With rev-vdW-DF2, we obtain for O out-diffusion at the Si/Ti-terminated (131) face of C54-type TiSi2 (axes a < b < c, the most weakly bound atom of an adsorbed layer of 5.4 O atoms/nm² (4 per cell), with the others left on the surface, from its most stable site 2.15 to 4.3 Å deep to that up to 2.15 Å deep) (remark: not checked against measurements) an Ea (overall, without ZPE) of 0.05 eV, a zero-point vibrational energy (ZPVE) correction to the barrier height of -0.02 eV and a kinetic prefactor (300 °C) of 5.4e+12 s⁻¹.
With PBEsol ΔSCF on r²SCAN geometries, we obtain for a P–Si defect pair (P_In–Si_In) in zinc blende InP [F-43m] (charge +1, atom: Si with 4 P at 2.20 to 2.31 Å, part of the defect) (remark: such values missed their lab check; one k-point can split like atoms by about 0.3 eV; the frozen core may make Si's shifts 10 to 20% too large) a ΔEB(Si 2p) relative to Si_In (q = +1) of -0.46 eV.
Calculations on a shorted capacitor of wurtzite GaN (0001) between NbO2-ended SrNbO3(001) electrodes (8 cation planes thick, cubic perovskite SrNbO3 strained to fit the film, single domain, at the interface that the polarization points away from) with r²SCAN+rVV10 (remark: not checked against measurements; an interface reacted) yield an interface distance d from the film's terminal cations to the electrode's first atomic layer of 2.88 Å, a corrugation of the electrode plane nearest the film of 0.72 Å, a σ_Bader (electrode half next to the interface) of 4.26 e/nm², an average net Bader charge of the outermost N in the film of -1.56 e and a max. height of film N above the film's terminating cation layer of 0.80 Å.
With r²SCAN+rVV10//rev-vdW-DF2, we obtain for MoO2Br2 on the Si-terminated tetragonal MoSi2(112) surface at an initial H coverage of 7.3 atoms/nm² (slab area 1.24 × 10⁻¹⁴ cm² per cell) (remark: the same calculation in rev-vdW-DF2 missed its lab check on clean surfaces; the surface itself rearranges; the layer rearranges into a higher form than its reference, and a lower one may exist; an adsorbed state may be short-lived) a change in adsorption energy relative to the clean surface (positive = weaker binding) of -0.06 eV.
Calculations on Al on Y's site next to Si on Y's site in cubic Y2O3 [Ia-3] (charge 0, spin 1/2, on the Y site with 6 O at a mean 2.28 Å and the Y site with 6 O at a mean 2.28 Å, about C1 symmetry, nucleus: O with 1 Si at 1.66 Å and 3 Y at 2.47 to 2.79 Å, 2.72 Å from the atom with the most spin) with DD-PBE0 on HSE06 geometries (remark: this charge is never the stable one) yield an isotropic part of the ¹⁷O hyperfine tensor of -35.9 MHz, an A_dip(¹⁷O) (A∥ = A_iso + 2A_dip) of -2.02 MHz, a ¹⁷O CQ of -4.00 MHz and a site spin magnetisation (Voronoi-cell integration) of 0.052 electrons.
With RPBE on r²SCAN+rVV10 geometries, we obtain for single Cs atom on Se-deficient freestanding monolayer InSe, one Se atom removed from the top surface (remark: the same calculation in r2SCAN+rVV10 missed its lab check; may not be converged) a relative energy of the permeation transition state (reference: isolated atom) of 1.15 eV and a saddle-point energy for permeation through the sheet, relative to an adatom on the pristine sheet of 2.56 eV.
With ωB97X-D3(BJ), we obtain for the gas-phase reaction Rh(C2H4)2(acac) + HF → RhH(C2H4)2(acac)F (acac: acetylacetonate) a d(F–H) of the broken bond in the product of 2.47 Å, a residual F···H Mayer bond order in the product after cleavage of that bond of 0.00, a Rh-F distance in the product (new bond) of 1.95 Å, a Mayer bond order (MBO) of the newly formed Rh–F bond in the product of 0.69, a Rh-H distance in the product (new bond) of 1.54 Å and a Mayer bond order (MBO) of the newly formed Rh–H bond in the product of 0.74.
Calculations on an osmium adatom on rhodium (100) with DFT-PBEsol (remark: the same calculation in r2SCAN+rVV10 missed its lab check on barriers) yield a hopping barrier along the easiest diffusion direction of 1.467 eV and a barrier for replacement of a surface-layer atom by the adatom (exchange process) of 0.718 eV.
Calculations on the aqueous cleavage of the Si-Si bond of Si(SiH3)2(OH)-SiH3 (a cluster model of silicon) by NH3 (3 further explicit waters, etchant at 1 mol/L, associative path) with ωB97M-V/SMD//B3LYP-D4 (remark: this method missed its lab check) yield a ΔG of the reactant complex vs. separated reactants (25 °C) of 20.9 kJ mol⁻¹, a free energy of intermediate 1 (adduct) at 25 °C with respect to the separated reactants of 56.5 kJ mol⁻¹, a Gibbs free energy change at 25 °C from the separated reactants to the second intermediate, with the bond broken and a new group bonded to the central atom of 105.7 kJ mol⁻¹, a G(TS3, H transfer) − G(isolated reactants) at 25 °C of 106.3 kJ mol⁻¹ and a ΔG of the product complex vs. separated reactants (25 °C) of -34.7 kJ mol⁻¹.
With PBEsol on HSE06 geometries, we obtain for a Cd substitutional (Cd_Ge) in Ge-I (defect charge 0, spin quantum number S = 1, quasi-C3v symmetry, lattice fixed at experiment) (remark: probably depends on the cell's size; sensitive to the k-mesh) an integrated spin density summed over all Cd sites of 0.11 electrons and an integrated spin density summed over all Ge sites of 1.89 electrons.
Calculations on Y at the Σ11 (113)[1-10] symmetric tilt grain boundary in fcc Cu (one solute atom per 0.85 nm²) with DFT-r2SCAN (remark: not checked against measurements) yield an E(solute at its most stable site on either fracture surface) − E(solute on a substitutional site in bulk Cu) of -1.95 eV.
Calculations on CH3I on the Al/Cu-terminated (101) facet of the θ phase of CuAl2 with detailed balance with unit sticking on r²SCAN+rVV10//rev-vdW-DF2 (remark: the same calculation in rev-vdW-DF2 missed its lab check on binding energies) yield a log10 of the rate constant for desorption in s⁻¹ at 200 °C of 10.7, a log10 of the rate constant for desorption in s⁻¹ at 300 °C of 11.3 and a log10 of the rate constant for desorption in s⁻¹ at 400 °C of 11.7.
Calculations on a Ti–vacancy defect pair (Ti_Hf–Va_O) in polar orthorhombic HfO2 [Pca21] (charge -1, spin 1/2, on the O site with 4 Hf at a mean 2.18 Å, about C1 symmetry, nucleus: Ti with 6 O at 1.99 to 2.56 Å, part of the defect and with the most spin) with r²SCAN on HSE06 geometries (remark: transition-metal guests' couplings missed their lab check; the electron may be partly the host's own; the orbital term is left out, and may be large; in a test radical the isotropic part was over 25% off the all-electron value) yield an A_dip(⁴⁷Ti) (A∥ = A_iso + 2A_dip) of 13.3 MHz.
With DFT-r2SCAN, we obtain for an extra Ti atom in amorphous SiO2 (charge 0, mean over cells' lowest sites) (remark: this method missed its lab check; a learned potential made the glass) a NN distance around Ti of 1.88 Å.
Calculations on tetragonal (P42/nmc) Hf0.25Zr0.75O2 with Y on 6.25% of the cation sites and compensating vacancies on 1.56% of the O sites (stress-free, one quasi-random Zr23Hf7Y2O63 cell) with r²SCAN+rVV10 (remark: not checked against measurements) yield a Hill-averaged bulk modulus of 196 GPa and a Hill shear modulus, GH of 74 GPa.
With ωB97M-V/SMD//B3LYP-D4 with 12 explicit outer waters and a learned potential's vibrations, we obtain for the aqueous conversion of [Ce(C4H4O6)(OH)(H2O)6] (square antiprismatic, doublet, ligand bound by 1 carboxyl O, protonated at alcohol O ×2) to [Ce(C4H4O6)(OH)(H2O)5] (pentagonal bipyramidal, doublet, ligand bound by 1 carboxyl O, protonated at alcohol O ×2) (balanced by liquid water; ligand, in any protonation state: L-tartrate) (remark: not checked against measurements; unsure by about 10 kJ/mol) a ΔG° at 25 °C of 33.0 kJ mol⁻¹.
With r²SCAN ΔSCF, we obtain for an O atom (neighbours Zn at 1.85 Å (which has 4 O), Zn at 1.91 Å (4 O), Zn at 1.94 Å (4 O); 3.01 Å from the defect) at an O vacancy holding one H (charge -1; as H on metal; the missing O was bonded to 2 In, 1 Ga and 1 Zn; nearest metals In at 2.0 Å, In at 2.2 Å, Zn at 2.5 Å, Ga at 3.0 Å and Zn at 3.1 Å) in amorphous In-Ga-Zn oxide (In:Ga:Zn = 2:1:3) (remark: not checked against measurements; a learned potential made the glass; metals trap two of the electrons, and in HSE06 such forms are almost never as stable as charge +1; without the cell's charged background, about 0.2 eV higher per unit of positive charge) an EB(O 1s) − ⟨EB(O 1s, defect-free film)⟩ of -0.61 eV.
With DFT-r2SCAN, we obtain for an In atom (bonded to 5 O and 1 H; to 6 O without the defect; 1.92 Å from the defect) at an O vacancy holding two H (charge 0; as two H on metals; the missing O was bonded to 1 In and 2 Ga; nearest metals Ga at 2.0 Å, Ga at 2.2 Å, In at 2.3 Å, Ga at 2.8 Å and Ga at 3.5 Å) in a-In-Ga-O (cation ratio In:Ga = 1:2) (remark: such values missed their lab check, which had only other elements; a learned potential made the glass; the sign means little, as η is near 1) an indium-115 quadrupolar coupling C_Q of -179 MHz and an EFG asymmetry parameter η of 0.91.
Calculations on a 2-atom Mg cluster on hydroxylated α-Al2O3(0001), with 15.3 bridging OH per nm² (adsorption only, no surface reaction) with DFT-PBEsol (remark: the same calculation in r2SCAN+rVV10 missed its lab check; the flat form isn't level) yield a ΔE(upright or heaped − flat-lying) of 0.07 eV.
Calculations on the Si_Ru + H_i defect complex in Ru [P63/mmc] (cell with 96 lattice sites, defect–defect distance 3.55 Å, 2 bridging host atoms, H 6-fold coordinated to Ru) with RPBE on rescaled r²SCAN geometries (remark: not checked against measurements) yield a binding energy of the complex (positive if association is favoured) of 0.013 eV.
Calculations on a rutile cell of 8 TiO2 formula units with 2 Ti replaced with Y and 1 O atom removed (pseudomorphic (110) film on MoO2, lowest-energy arrangement identified, space group C2, parent rutile axes, a ≤ b) with DFT (LDA) (remark: not checked against measurements; the rutile cell is partly reconstructed; an anion lies between two sites, so this means little; functionals give different space groups; for one orientation of the dopants; the film keeps a shear from its dopants' order; undoped rutile TiO2 comes out much too soft; includes local shifts around the defects) yield an ionic polarization calculated from formal charges of 10.1 μC/cm².
With ωB97X-D3(BJ), we obtain for the reactant complex of the gas-phase protolysis Ru(NH2)Cl3 + NH3 → Ru(NH2)2Cl2 + HCl (singlet) a H-Cl bond distance (bond that forms during the reaction) of 2.63 Å and a H-Cl Mayer bond order (bond formed by the reaction) of 0.03.
With HSE06-D3(BJ)//r²SCAN+rVV10, we obtain for the etch reaction MnCl2(s) + HBr(g) → MnClBr(g) + HCl(g) of MnCl2(s) [R-3m] (remark: only r2SCAN+rVV10 has a lab check's verdict) an overall reaction energy per removed atom of 2.28 eV.
Calculations on a substitutional C impurity at the Al site (C_Al) in InAl3As4 [P-43m] (atomically ordered alloy) with DFT-r2SCAN yield a nearest-neighbor C-As distance (charge state -2) of 1.97 Å and a carbon displacement from the lattice site in the -2 charge state of 1.63 Å.
With LAK ΔSCF on r²SCAN geometries, we obtain for the O atom (of those within 4 Å) whose 1s level changes most at an O vacancy holding one H (charge +1) in amorphous 5:1:6 indium-gallium-zinc oxide (remark: not checked against measurements; a learned potential made the glass; without the cell's charged background, about 0.2 eV higher per unit of positive charge; some sites include a lasting rearrangement of the glass) a ΔEB(O 1s) relative to the O average in the defect-free film (mean of 21 sites) of 0.16 eV, a lowest O 1s core-level shift among 21 sites, relative to the mean O 1s binding energy of the defect-free film of -0.67 eV, an Eb(O 1s, highest of 21 sites) − Eb(O 1s, defect-free film mean) of 0.83 eV, a chemical shift of the O 1s binding energy with respect to its average in the defect-free film, averaged over the 3 O atoms bound to 2 In and 1 Ga of 0.30 eV, a chemical shift of the O 1s binding energy with respect to its average in the defect-free film, averaged over the 3 O atoms bound to 2 In and 1 Zn of 0.08 eV and a chemical shift of the O 1s binding energy with respect to its average in the defect-free film, averaged over the 7 O atoms bound to 1 In and 3 Zn of 0.10 eV.
With RPBE at r²SCAN's lattice, we obtain for a Be–F defect pair (Be_Ga–F_i) in wurtzite GaN (charge 0, C1 symmetry, local vibrational mode: the 3rd highest of 5, in a phonon gap) (remark: its lab check passed, but had no case like this) a harmonic wavenumber of 462 cm^-1.
Calculations on cubic (zinc blende) Al0.67Sc0.33N with 2.08% cation substitution by Zn and 2.08% anion substitution by O (fully relaxed, single Al31Sc16ZnN47O SQS) with r²SCAN+rVV10 yield an effective coordination number of Al of 4.0, a mean bond length of aluminum atoms of 1.909 Å, an effective coordination number of Sc of 4.0, a mean bond length of scandium atoms of 2.070 Å, an effective coordination number of Zn of 3.7 and a mean bond length of zinc atoms of 2.022 Å.
With r²SCAN-D4//rev-vdW-DF2, we obtain for solid Er(C14H26NO2)3 (C14H26NO2 has SMILES COCCN=C(C=C([O-])C(C)(C)C)C(C)(C)C) (crystal of discrete molecules packed in P21/c, 4 f.u. in the primitive cell) (remark: the same calculation in rev-vdW-DF2 missed its lab check on differences between like compounds) an electronic sublimation energy (no vibrational corrections) of 159.8 kJ mol⁻¹, an enthalpy of sublimation at 298 K, estimated as the static sublimation energy minus 2RT of 154.9 kJ mol⁻¹ and a D4 contribution to ΔE_sub (static) of 125.0 kJ mol⁻¹.
With PW6B95-D3(BJ)//ωB97X-D3(BJ), we obtain for the reactant complex of the gas-phase protolysis MoH(CH3O)Cp2 + CH3OH → Mo(CH3O)2Cp2 + H2 (singlet spin state) (remark: not checked against measurements) a 298 K enthalpy referenced to the isolated reactants of -45.0 kJ mol⁻¹.
Calculations on Mg interface diffusion at the Cu(111) ∥ β-Si3N4(0001) CSL interface (periodic interface cell with 9:1 surface cells, 0° between the lattices, Si3N4 strain -0.3% × -0.3%) with DFT-r2SCAN (remark: this method missed its lab check; an idealized interface; may depend on the cell's width) yield a segregation energy from the energetically most favorable site in bulk copper (negative if exothermic) of -0.78 eV.
With optB88-vdW//rev-vdW-DF2, we obtain for Al(N(CH3)2)2Cl* → Al(N(CH3)2)2* + Cl* on the Al-terminated D0₂₃ ZrAl3(110) surface (remark: this method puts whole depositions too far uphill) a ΔE of reaction with adsorbates at infinite separation of 0.15 eV.
With DFT-r2SCAN, we obtain for an O atom (bonded to 2 Ga and 1 Zn; 3.09 Å from the defect) at interstitial H (charge +1; as a hydroxyl; nearest metals Ga at 2.5 Å, Zn at 2.6 Å, Zn at 2.9 Å, Zn at 2.9 Å and Zn at 3.0 Å) in amorphous Ga-Zn oxide (Ga:Zn = 1:5) (remark: such values missed their lab check; a learned potential made the glass) a ¹⁷O quadrupole coupling constant (C_Q) of 4.62 MHz and an EFG asymmetry parameter η of 0.49.